Calculated properties

Formula; Space group; System; Method; Remark; Result; measured
MnFe5CoGe; Pm, monoclinic; -; HISS; -; "density of states N(E) averaged over approximately EF ± 0.4 eV 0.254 states/eV per atom; DOS spin polarization near EF -21.05 %; highest spin magnetic moment among all atomic sites 3.952 Bohr magnetons"; -
ordered CoIn0.2Al0.8; P4/mmm, tetragonal; -; DFT (r2SCAN); -; volume 12.0 Å³/atom; -
Rb2IrO2F4; C2/m; N substituting for O, 1 in 8; DFT (r2SCAN); doubtful; substitution energy 2.80 eV; -
LaScCu4; P6/mmm, hexagonal; -; rev-vdW-DF2; -; density of states N(E) averaged over approximately EF ± 0.2 eV 0.721 states/eV per atom; -
Cd2Hg2S3Te; Pm, monoclinic; neutral tellurium antisite on the sulfur site (site 2 of 3), 32-atom supercell, elemental reference states; SCAN; doubtful: it includes the strain energy of another functional's geometry; formation energy 0.38 eV; -
CuHgF5; P-1, triclinic; -; BLYP; -; highest spin magnetic moment among all atomic sites 0.820 Bohr magnetons; -
ordered In0.5Ga0.5Sb; C222, orthorhombic; neutral vacant gallium site (site 1 of 2), 36-atom supercell, elemental reference states; DFT (r2SCAN); -; formation energy 0.39 eV; -
(0 0 1) AgAs2 surface; P21/c, monoclinic; 15.4 Å thick film; rev-vdW-DF2; -; EA 4.65 eV; -
Fe3Al4; I4/mmm; -; DFT (r2SCAN); -; "density of states N(E) averaged over approximately EF ± 0.4 eV 0.575 states/eV per atom; DOS spin polarization near EF -31.91 %; highest spin magnetic moment among all atomic sites 2.262 Bohr magnetons"; -
Sc4In3AlN8; Pmm2, orthorhombic; neutral vacant nitrogen site (site 3 of 6), 32-atom simulation cell; DFT (r2SCAN); doubtful; "total spin magnetic moment of the cell 0.375 Bohr magnetons; highest spin magnetic moment among all atomic sites 0.052 Bohr magnetons"; -
(11-20) ordered YTe0.5S0.5 surface; P63/mmc, hexagonal; 10.0 Å thick film; DFT (r2SCAN); -; WF 2.87 eV; -
NpS (neptunium monosulfide); Fm-3m, cubic; neutral native sulfur interstitial, 32-atom simulation cell; rMS-RPBEl; -; "density of states N(E) averaged over approximately EF ± 0.4 eV 2.701 states/eV per atom; DOS spin polarization near EF 82.40 %; total spin magnetic moment of the cell 66.21 Bohr magnetons; highest spin magnetic moment among all atomic sites 3.868 Bohr magnetons"; -
(1 0 0) Zn2SnGeAs4 surface; I-4, tetragonal; 11.5 Å thick film; DFT (r2SCAN); -; calculated band gap 0.60 eV; -
Ag2Cu3In; Cm, monoclinic; -; SevenNet-l3i5 (machine-learned potential); -; heat of formation 0.06 eV atom⁻¹; -
Rh3CuGa4; I4/mmm, tetragonal; -; DFT (PBEsol); -; "a 4.025 angstrom; cell length c 13.30 angstrom; volumetric mass density 10.03 g/cm3; mean nearest-neighbor separation 2.538 angstrom; shortest nearest-neighbor distance 2.510 angstrom"; -
alpha-ruthenium tetraphosphide; P21/c, monoclinic; -; hybrid DFT (HSE06); -; calculated band gap 1.50 eV; band gap 0.38 eV (r, CdP4 type, powder, 300 to 500 K, thermal gap, twice the resistivity activation energy, resistivity vs temperature)
kesterite-type Cu2ZnGeTe4; -; platinum dopant on a copper site (site 2 of 2), site fraction 1/8; DFT (r2SCAN); -; substitution energy 0.52 eV; -
YRhSb; F-43m, cubic; -; DFT (PBEsol); -; bulk modulus 110 GPa; -
magnesium metasilicate post-perovskite; -; lead dopant on a silicon site, site fraction 1/6; DFT (r2SCAN); -; substitution energy 7.75 eV; -
ordered Ga0.5Al0.5O; R-3m, rhombohedral; nitrogen dopant on an oxygen site, site fraction 1/14; DFT (r2SCAN); -; "a 2.824 angstrom; cell length c 18.02 angstrom; average distance from the dopant site to its 4 nearest neighbors 1.896 angstrom; change in average atomic volume 0.637 %"; -
HfIrCoAl; I-4m2, tetragonal; -; AM05; -; magnetic moment 0.24 μB/atom; -
K2NaNbSe4; -; (100) film, about 12 Å thick (on the ordered crystal's own axes); HISS+SOC; -; calculated min. direct gap 2.740 eV; -
Sc5Ga2Si; Fmmm, orthorhombic; neutral vacant scandium site (11-fold site), 32-atom supercell, elemental reference states; hybrid DFT (HSE06); doubtful: it includes the strain energy of another functional's geometry; formation energy 2.05 eV; -
(0 1 0) InGa2As2Sb surface; Cm, monoclinic; 8.4 Å thick film; r2SCAN+D4; -; IP 5.05 eV; -
Co7Ni2; P-31m; (10-10) surface, 11.0 Å film; DFT (PBEsol); -; magnetic moment 1.45 μB/atom; -
PtCu2Al2; P3m1, trigonal; -; DFT (PBEsol); -; volume 14.5 Å³/atom; -
NbTa5W3; Imm2, orthorhombic; -; DFT (PBEsol); -; volume 16.9 Å³/atom; -
EuNiGe3; I4mm; (100) surface, 4.3 Å film; DFT (r2SCAN); doubtful; density of states N(E) averaged over approximately EF ± 0.2 eV 0.968 states/eV per atom; -
Pd5Ag2Te; I4mm, tetragonal; bromine dopant on a tellurium site, site fraction 1/4; PET-OMAD-S (machine-learned potential); -; substitution energy 1.69 eV; -
TiPdZn2; F-43m, cubic; neutral vacant titanium site, 32-atom supercell, elemental reference states; WC; doubtful: it includes the strain energy of another functional's geometry; formation energy 1.59 eV; -
Li2WF6; P-31m, trigonal; neutral native tungsten interstitial, 27-atom supercell, elemental reference states; PET-OMAD-S (machine-learned potential); -; formation energy 2.38 eV; -
VPd; -; (001)-oriented film, about 12 Å thick, with cobalt in place of the outermost palladium; hybrid DFT (HSE06); -; density of states N(E) averaged over approximately EF ± 0.2 eV 0.962 states/eV per atom; -